Computed values

An O atom (bonded to 1 In and 2 Ga; 1.73 Å from the defect) at interstitial H (charge -1; as a hydroxyl; nearest metals Ga at 2.6 Å, Ga at 2.7 Å, Zn at 2.8 Å, In at 2.9 Å and In at 3.0 Å) in amorphous InGaZnO4 of low density (5.53 g/cm³) was studied in LAK on r2SCAN geometries (remark: such values missed their lab check; a learned potential made the glass; metals trap two of the electrons, and in HSE06 such forms are almost never as stable as charge +1; includes a lasting rearrangement of the glass), where its nuclear quadrupole coupling constant C_Q of ¹⁷O equals -4.16 MHz.